Calculated properties

Within HSE06 hybrid DFT, ordered LaZn0.5Cd1.5 (space group P-6m2, hexagonal) is found to have a longitudinal sound speed in the polycrystalline material of 3.317 km/s, a S-wave velocity of the polycrystalline material of 1.844 km/s and a Debye temperature from elastic constants of 205.6 K.
Sr2Ag2AsPO8 (space group Amm2) was studied in GGA-PBEsol, where its longitudinal sound speed in the polycrystalline material equals 4.844 km/s, its S-wave velocity of the polycrystalline material equals 2.152 km/s and its Debye temperature from elastic constants equals 297.1 K.
TiTaNbIr (space group F-43m) was studied in SevenNet-0 (machine-learned potential), where its longitudinal sound speed in the polycrystalline material equals 4.569 km/s, its S-wave velocity of the polycrystalline material equals 1.361 km/s and its Debye temperature from elastic constants equals 181.2 K.
Nb3W5 (space group Im-3m, cubic) was studied in PET-OMat-S (machine-learned potential), where its longitudinal sound speed in the polycrystalline material equals 4.913 km/s, its S-wave velocity of the polycrystalline material equals 2.369 km/s and its Debye temperature from elastic constants equals 309.1 K.
TiMnRhGe (space group F-43m) was studied in PET-OMat-S (machine-learned potential), where its longitudinal sound speed in the polycrystalline material equals 6.164 km/s, its S-wave velocity of the polycrystalline material equals 3.450 km/s and its Debye temperature from elastic constants equals 481.5 K.
Within GGA-PBEsol, YMn2Cd (space group R3m, rhombohedral) (remark: doubtful) is found to have a longitudinal sound speed in the polycrystalline material of 3.522 km/s, a S-wave velocity of the polycrystalline material of 1.889 km/s and a Debye temperature from elastic constants of 236.6 K.
Within MACE-MPA-0+D3(BJ) (machine-learned potential), Cs2KIrO6 (space group Fm-3m, cubic) is found to have a longitudinal sound speed in the polycrystalline material of 3.662 km/s, a S-wave velocity of the polycrystalline material of 1.883 km/s and a Debye temperature from elastic constants of 237.0 K.
TaNi2In (space group Fm-3m, cubic) was studied in PET-OMAD-S (machine-learned potential), where its longitudinal sound speed in the polycrystalline material equals 4.614 km/s, its S-wave velocity of the polycrystalline material equals 2.116 km/s and its Debye temperature from elastic constants equals 293.3 K.
V6ZnAu (space group Pm-3, cubic) was studied in MACE-MPA-0 (machine-learned potential), where its longitudinal sound speed in the polycrystalline material equals 4.548 km/s, its S-wave velocity of the polycrystalline material equals 1.854 km/s and its Debye temperature from elastic constants equals 259.1 K.
TaTiSi (space group Fmmm, orthorhombic) was studied in GGA-PBEsol, where its longitudinal sound speed in the polycrystalline material equals 6.199 km/s, its S-wave velocity of the polycrystalline material equals 3.668 km/s and its Debye temperature from elastic constants equals 485.4 K.
Na2MnSnTe4 (space group P-4, tetragonal) was studied in r2SCAN meta-GGA (remark: doubtful: it relaxed to a cell whose proportions differ from the given one's by over 8%), where its longitudinal sound speed in the polycrystalline material equals 2.524 km/s, its S-wave velocity of the polycrystalline material equals 1.113 km/s and its Debye temperature from elastic constants equals 112.3 K.
Within r2SCAN meta-GGA, Ti4IrPt3Ge4 (space group P-43m, cubic) is found to have a longitudinal sound speed in the polycrystalline material of 4.929 km/s, a S-wave velocity of the polycrystalline material of 2.333 km/s and a Debye temperature from elastic constants of 300.9 K.
Ni2PtTe6 (space group R-3, rhombohedral) was studied in GGA-PBEsol, where its longitudinal sound speed in the polycrystalline material equals 3.518 km/s, its S-wave velocity of the polycrystalline material equals 1.940 km/s and its Debye temperature from elastic constants equals 227.5 K.
Ca3Mg4Ag2La3 (space group Imm2) was studied in GGA-PBEsol, where its longitudinal sound speed in the polycrystalline material equals 3.910 km/s, its S-wave velocity of the polycrystalline material equals 2.177 km/s and its Debye temperature from elastic constants equals 237.2 K.
ZrTiMoPd (space group F-43m, cubic) was studied in PET-MAD-S 1.6 (machine-learned potential), where its longitudinal sound speed in the polycrystalline material equals 5.397 km/s, its S-wave velocity of the polycrystalline material equals 2.955 km/s and its Debye temperature from elastic constants equals 381.8 K.
ScZnIn (space group F-43m, cubic) was studied in SevenNet-l3i5 (machine-learned potential), where its longitudinal sound speed in the polycrystalline material equals 3.862 km/s, its S-wave velocity of the polycrystalline material equals 1.754 km/s and its Debye temperature from elastic constants equals 210.1 K.
Zn3AsBrCl2 (space group Pm, monoclinic) was studied in GGA-PBEsol, where its longitudinal sound speed in the polycrystalline material equals 3.316 km/s, its S-wave velocity of the polycrystalline material equals 1.774 km/s and its Debye temperature from elastic constants equals 201.2 K.
Co3Ir3Ni2Si4 (space group I-42m, tetragonal) was studied in GGA-PBEsol, where its longitudinal sound speed in the polycrystalline material equals 5.436 km/s, its S-wave velocity of the polycrystalline material equals 2.528 km/s and its Debye temperature from elastic constants equals 360.2 K.
AlGa2B2P5 (space group Imm2, orthorhombic) was studied in GGA-PBEsol, where its longitudinal sound speed in the polycrystalline material equals 7.635 km/s, its S-wave velocity of the polycrystalline material equals 4.564 km/s and its Debye temperature from elastic constants equals 592.8 K.
Within MACE-MPA-0 (machine-learned potential), HfAgCu4 (space group F-43m, cubic) is found to have a longitudinal sound speed in the polycrystalline material of 4.477 km/s, a S-wave velocity of the polycrystalline material of 2.391 km/s and a Debye temperature from elastic constants of 328.9 K.
Within GGA-PBEsol, zinc-blende BP (space group F-43m) is found to have a longitudinal sound speed in the polycrystalline material of 11.36 km/s, a S-wave velocity of the polycrystalline material of 7.380 km/s and a Debye temperature from elastic constants of 1066 K. Experimentally, it has a Debye temperature of 985 K.
TaCoSi (space group Cmcm, orthorhombic) was studied in GGA-PBEsol, where its longitudinal sound speed in the polycrystalline material equals 6.234 km/s, its S-wave velocity of the polycrystalline material equals 3.573 km/s and its Debye temperature from elastic constants equals 502.7 K.
Within GGA-PBEsol, Fe3PtNi2 (space group Cmmm, orthorhombic) is found to have a longitudinal sound speed in the polycrystalline material of 5.643 km/s, a S-wave velocity of the polycrystalline material of 3.041 km/s and a Debye temperature from elastic constants of 445.3 K.
Within GGA-PBEsol, TiGeN2O (space group Cc, monoclinic) is found to have a longitudinal sound speed in the polycrystalline material of 6.133 km/s, a S-wave velocity of the polycrystalline material of 3.276 km/s and a Debye temperature from elastic constants of 437.8 K.
ordered RbSi0.5Ge0.5H3 (space group Pm, monoclinic) was studied in N12, where its longitudinal sound speed in the polycrystalline material equals 2.774 km/s, its S-wave velocity of the polycrystalline material equals 1.655 km/s and its Debye temperature from elastic constants equals 205.7 K.
TaTiCrRu (space group P4mm, tetragonal) was studied in GGA-PBEsol, where its longitudinal sound speed in the polycrystalline material equals 5.668 km/s, its S-wave velocity of the polycrystalline material equals 2.924 km/s and its Debye temperature from elastic constants equals 401.2 K.
CaInLaGa (space group F-43m, cubic) was studied in PET-OMat-S (machine-learned potential), where its longitudinal sound speed in the polycrystalline material equals 3.420 km/s, its S-wave velocity of the polycrystalline material equals 1.774 km/s and its Debye temperature from elastic constants equals 194.2 K.
Within PET-MAD-S 1.6 (machine-learned potential), NbRh7 (space group Fm-3m, cubic) is found to have a longitudinal sound speed in the polycrystalline material of 5.914 km/s, a S-wave velocity of the polycrystalline material of 3.300 km/s and a Debye temperature from elastic constants of 453.1 K.
Gd3ScS (space group Pm-3m, cubic) was studied in MACE-MPA-0 (machine-learned potential), where its longitudinal sound speed in the polycrystalline material equals 3.574 km/s, its S-wave velocity of the polycrystalline material equals 2.016 km/s and its Debye temperature from elastic constants equals 214.4 K.
Hg3Mg2Zn2Se7 (space group P1, triclinic) was studied in GGA-PBEsol, where its longitudinal sound speed in the polycrystalline material equals 3.549 km/s, its S-wave velocity of the polycrystalline material equals 1.697 km/s and its Debye temperature from elastic constants equals 191.7 K.
Within GGA-PBEsol, La6CuAuGa4 (space group I4/mmm) is found to have a longitudinal sound speed in the polycrystalline material of 3.300 km/s, a S-wave velocity of the polycrystalline material of 1.494 km/s and a Debye temperature from elastic constants of 171.1 K.
Within GGA-PBEsol, Zn6Se5S (space group P31m, trigonal) is found to have a longitudinal sound speed in the polycrystalline material of 4.506 km/s, a S-wave velocity of the polycrystalline material of 2.364 km/s and a Debye temperature from elastic constants of 281.8 K.